DFT results

## beta-Ga$_{2}$O$_{3}$, gallium monovacancy, on Ga bonded to 4 O at 1.84 Å on average, magnetization 2 μB per cell at charge -1 and 1 μB per cell at charge -2, not the lowest-energy form at charge -1
DFT (r2SCAN) results
remark: one charge is never the lowest (negative U); from an extrapolated curve; such barriers missed their lab check, and real ones can be far lower
electron capture barrier E$_{b}$ (classical, CCD, initial charge state q = -1): 0.52 eV
electron capture barrier from Marcus theory (initial charge state -1): 0.69 eV

## monoclinic HfO2 in P21/c, interstitial H next to interstitial H, net spin 1 μB at charge -1 and 0 μB at charge -2, in a metastable form at charge -1
HISS results
remark: one charge is never the lowest (negative U); it has rearranged away from the named sites; the pair isn't bound at some charges; the host also self-traps holes; from an extrapolated curve; such barriers missed their lab check, and real ones can be far lower
classical barrier for hole capture at charge state -2 (configuration-coordinate diagram): 0.61 eV

## alpha-quartz SiO2 in P3221, P on O's site, net spin 2 μB at charge +1 and 1 μB at charge 0
HISS results
remark: the spin is unsure; such barriers missed their lab check, and real ones can be far lower
classical barrier for hole capture at charge state 0 (configuration-coordinate diagram): 0.65 eV
Marcus-theory energy barrier to hole capture, initial charge 0: 0.51 eV

## wurtzite GaN in P63mc, Pt on Ga's site, net spin 1 μB at charge +2 and 2 μB at charge +1
HISS results
remark: such barriers missed their lab check, and real ones can be far lower
classical barrier for hole capture at charge state +1 (configuration-coordinate diagram): 0.00 eV
Marcus-theory energy barrier to hole capture, initial charge +1: 0.00 eV

## monoclinic ZrO$_{2}$, mercury-on-zirconium substitution, spin magnetic moments of 0 and 1 μB in charge states +2 and +1, respectively
DD-r2SCAN results
remark: the host also self-traps holes; such barriers missed their lab check, and real ones can be far lower
classical barrier for hole capture at charge state +1 (configuration-coordinate diagram): 0.00 eV
Marcus-theory energy barrier to hole capture, initial charge +1: 0.01 eV

## beta-Si$_{3}$N$_{4}$, native nitrogen interstitial, μ$_{tot}$(q = 0) = 1 μB, μ$_{tot}$(q = -1) = 0 μB, q = 0 in a metastable atomic configuration
hybrid DFT (HSE06) results
remark: such barriers missed their lab check, and real ones can be far lower
electron capture barrier E$_{b}$ (classical, CCD, initial charge state q = 0): 1.39 eV
electron capture barrier from Marcus theory (initial charge state 0): 0.88 eV
Marcus-theory energy barrier to hole capture, initial charge -1: 0.01 eV

## InGaZnO4 in P2/m, vacancy of Ga next to interstitial H, with its cations ordered, net spin 1 μB at charge -1 and 0 μB at charge -2
DFT (r2SCAN) results
remark: one charge is never the lowest (negative U); such barriers missed their lab check, and real ones can be far lower
electron capture barrier E$_{b}$ (classical, CCD, initial charge state q = -1): 0.20 eV
electron capture barrier from Marcus theory (initial charge state -1): 0.23 eV
Marcus-theory energy barrier to hole capture, initial charge -2: 0.04 eV

## HfSiO4 in I41/amd, vacancy of Si, net spin 1 μB at charge -1 and 2 μB at charge -2, in a metastable form at charge -2
hybrid DFT (HSE06) results
remark: one charge is never the lowest (negative U); a lower electronic state was found; such barriers missed their lab check, and real ones can be far lower
electron capture barrier E$_{b}$ (classical, CCD, initial charge state q = -1): 0.00 eV
electron capture barrier from Marcus theory (initial charge state -1): 0.00 eV

## alpha-Al$_{2}$O$_{3}$ in R$\bar{3}$c, yttrium-on-aluminum substitution, spin magnetic moments of 1 and 0 μB in charge states +1 and 0, respectively
DD-r2SCAN results
remark: the carrier changes its orbital on the way; from an extrapolated curve; such barriers missed their lab check, and real ones can be far lower
classical barrier for hole capture at charge state 0 (configuration-coordinate diagram): 0.01 eV

## c-Si, substitutional chromium, spin magnetic moments of 2 and 3 μB in charge states 0 and -1, respectively
HISS results
remark: may be a broken-symmetry spin state; from an extrapolated curve; such barriers missed their lab check, and real ones can be far lower
electron capture barrier E$_{b}$ (classical, CCD, initial charge state q = 0): 0.11 eV

## wurtzite AlN, nitrogen monovacancy, spin magnetic moments of 1 and 0 μB in charge states 0 and -1, respectively
hybrid DFT (HSE06) results
remark: the spin is unsure; such barriers missed their lab check, and real ones can be far lower
electron capture barrier E$_{b}$ (classical, CCD, initial charge state q = 0): 0.00 eV
electron capture barrier from Marcus theory (initial charge state 0): 0.00 eV

## zinc-blende InP, lithium-on-indium substitution, spin magnetic moments of 1 and 0 μB in charge states -1 and -2, respectively
HISS results
remark: such barriers missed their lab check, and real ones can be far lower
electron capture barrier E$_{b}$ (classical, CCD, initial charge state q = -1): 0.20 eV

## 4H-SiC, rhenium-on-silicon substitution, at the k site of Si, total magnetic moment 1 μ_B for q = +2 and 2 μ_B for q = +1
HISS results
remark: such barriers missed their lab check, and real ones can be far lower
classical barrier for hole capture at charge state +1 (configuration-coordinate diagram): 0.01 eV
Marcus-theory energy barrier to hole capture, initial charge +1: 0.01 eV

## CuAu-I ordered GaInAs$_{2}$, niobium-on-gallium substitution, spin magnetic moments of 1 and 2 μB in charge states +1 and 0, respectively
HISS results
remark: such barriers missed their lab check, and real ones can be far lower
electron capture barrier E$_{b}$ (classical, CCD, initial charge state q = +1): 0.38 eV
electron capture barrier from Marcus theory (initial charge state +1): 0.36 eV
classical barrier for hole capture at charge state 0 (configuration-coordinate diagram): 0.07 eV
Marcus-theory energy barrier to hole capture, initial charge 0: 0.07 eV

## zinc-blende SiGe in F-43m, Ta on Si's site, an ordered alloy, net spin 1 μB at charge 0 and 2 μB at charge -1
DD-r2SCAN results
remark: from an extrapolated curve; such barriers missed their lab check, and real ones can be far lower
classical barrier for hole capture at charge state -1 (configuration-coordinate diagram): 2.48 eV

## diamond-cubic Ge, defect pair of a single vacancy and a fluorine interstitial defect, spin magnetic moments of 2 and 1 μB in charge states -1 and -2, respectively
HISS results
remark: the spin is unsure; the carrier changes its orbital on the way; one vibration describes it poorly; from an extrapolated curve; such barriers missed their lab check, and real ones can be far lower
electron capture barrier E$_{b}$ (classical, CCD, initial charge state q = -1): 0.00 eV